First-principles data

DFT-PBEsol gives Ge2HfZrO6 (P4/mmm) (remark: doubtful) an electron effective mass of 0.27 mₑ.